the gas-phase dissociative ionization e⁻ + PO(OH)2 → PO(OH) + OH⁺ + 2 e⁻ by PBE0-D3(BJ)//ωB97X-D3(BJ) (remark: not checked against measurements) → thermodynamic energy threshold E_thr at 0 K 15.45 eV
the gas-phase dissociative ionization e⁻ + EtCOMe → CH3CH2CO⁺ + CH3 + 2 e⁻, parent molecule: 2-butanone by B2GP-PLYP-D3(BJ)//ωB97X-D3(BJ) (remark: this method's mean absolute error is over its lab check's limit) → thermodynamic energy threshold E_thr at 0 K 10.18 eV
gas-phase dissociative ionization e⁻ + RhCp(CO) → RhCp⁺ + CO + 2 e⁻ by PBE0-D3(BJ)//ωB97X-D3(BJ) (remark: not checked against measurements; a ground state's spin is unsure) → thermodynamic energy threshold E_thr at 0 K 8.56 eV
gas-phase dissociative ionization e⁻ + Bi(vinyl)2 → Bi(vinyl)⁺ + C2H3 + 2 e⁻ by ωB97M-V//ωB97X-D3(BJ) (remark: not checked against measurements) → thermodynamic energy threshold E_thr at 0 K 9.65 eV
the gas-phase dissociative ionization e⁻ + Si(iPr)F2 → Si(iPr)F + F⁺ + 2 e⁻ by r²SCAN-D4//ωB97X-D3(BJ) (remark: not checked against measurements) → thermodynamic energy threshold E_thr at 0 K 23.03 eV
Sc⁺ + I + 2e⁻ channel of gas-phase ScI electron ionization by PBE0-D3(BJ)//ωB97X-D3(BJ) (remark: not checked against measurements; includes a large, rough spin-orbit shift; a ground state's spin is unsure) → thermodynamic energy threshold E_thr at 0 K 9.65 eV
gas-phase dissociative electron attachment e⁻ + Zr(OEt)2 → Zr(OEt) + OEt⁻ by PBE0-D3(BJ)//ωB97X-D3(BJ) (remark: not checked against measurements; a ground state's spin is unsure) → thermodynamic energy threshold E_thr at 0 K 3.40 eV
ionizing electron–RuF3(NH2) collision producing RuF3 + NH2⁺ + 2e in the gas phase by CCSD(T)//ωB97X-D3(BJ) (remark: not checked against measurements; a ground state's spin is unsure) → thermodynamic energy threshold E_thr at 0 K 13.62 eV
gas-phase dissociative electron attachment e⁻ + CuCp(NH3) → Cu(NH3)⁻ + Cp by PBE0-D3(BJ)//ωB97X-D3(BJ) (remark: not checked against measurements) → thermodynamic energy threshold E_thr at 0 K 2.74 eV
the gas-phase dissociative ionization e⁻ + HfCpH → HfH + Cp⁺ + 2 e⁻ by PBE0-D3(BJ)//ωB97X-D3(BJ) (remark: not checked against measurements; a ground state's spin is unsure; a structure keeps a stray imaginary mode) → thermodynamic energy threshold E_thr at 0 K 12.87 eV
the gas-phase dissociative electron attachment e⁻ + MeCN → CN + CH3⁻, parent molecule: acetonitrile by r²SCAN-D4//ωB97X-D3(BJ) (remark: not checked against measurements) → thermodynamic energy threshold E_thr at 0 K 5.21 eV
dissociative ionization of gas-phase AlH2(OH) by electron impact to give AlH(OH)⁺ + H + 2e⁻ by PBE0-D3(BJ)//ωB97X-D3(BJ) (remark: not checked against measurements) → thermodynamic energy threshold E_thr at 0 K 10.57 eV
gas-phase dissociative electron attachment e⁻ + MoOCl(OiPr) → MoO(OiPr)⁻ + Cl by ωB97M-V//ωB97X-D3(BJ) (remark: not checked against measurements) → thermodynamic energy threshold E_thr at 0 K 3.32 eV
electron-induced ion-pair dissociation of gaseous HfF4(CO) into CO⁺ and HfF4⁻ by r²SCAN-D4//ωB97X-D3(BJ) (remark: not checked against measurements) → thermodynamic energy threshold E_thr at 0 K 13.72 eV
ionizing electron–Ga(SH)3 collision producing Ga(SH)2 + SH⁺ + 2e in the gas phase by r²SCAN-D4//ωB97X-D3(BJ) (remark: not checked against measurements) → thermodynamic energy threshold E_thr at 0 K 13.73 eV
gas-phase dissociative electron attachment e⁻ + MeCHO → CH2CHO + H⁻, parent molecule: acetaldehyde by r²SCAN-D4//ωB97X-D3(BJ) (remark: not checked against measurements) → thermodynamic energy threshold E_thr at 0 K 3.13 eV
gas-phase dissociative ionization e⁻ + Hf(iPr)Cl3 → HfCl3 + iPr⁺ + 2 e⁻ by B2GP-PLYP-D3(BJ)//ωB97X-D3(BJ) (remark: not checked against measurements) → thermodynamic energy threshold E_thr at 0 K 10.41 eV
gas-phase dissociative electron attachment e⁻ + AlMeI2 → AlI2⁻ + CH3 by ωB97M-V//ωB97X-D3(BJ) (remark: not checked against measurements) → thermodynamic energy threshold E_thr at 0 K 0.73 eV
ionizing electron–Co(CO)2(NO)(N2) collision producing Co(CO)2(N2) + NO⁺ + 2e in the gas phase by r²SCAN-D4//ωB97X-D3(BJ) (remark: not checked against measurements) → thermodynamic energy threshold E_thr at 0 K 11.98 eV
gas-phase dissociative ionization e⁻ + MoCp(OH) → MoCp⁺ + OH + 2 e⁻ by PBE0-D3(BJ)//ωB97X-D3(BJ) (remark: not checked against measurements) → thermodynamic energy threshold E_thr at 0 K 11.02 eV
the gas-phase ion-pair formation e⁻ + CHBrI → CHBr⁺ + I⁻ + e⁻ by B2GP-PLYP-D3(BJ)//ωB97X-D3(BJ) (remark: not checked against measurements) → thermodynamic energy threshold E_thr at 0 K 8.39 eV
dissociative ionization of gas-phase ZrHCl3 by electron impact to give ZrCl3⁺ + H + 2e⁻ by ωB97M-V//ωB97X-D3(BJ) (remark: not checked against measurements) → thermodynamic energy threshold E_thr at 0 K 10.80 eV
the gas-phase dissociative ionization e⁻ + GaCl3(NCMe) → GaCl2(NCMe) + Cl⁺ + 2 e⁻, NCMe: acetonitrile by PBE0-D3(BJ)//ωB97X-D3(BJ) (remark: not checked against measurements) → thermodynamic energy threshold E_thr at 0 K 17.34 eV
gas-phase dissociative ionization e⁻ + MeCH=NH → CH3CNH⁺ + H + 2 e⁻, parent molecule: ethanimine by ωB97M-V//ωB97X-D3(BJ) → thermodynamic energy threshold E_thr at 0 K 10.20 eV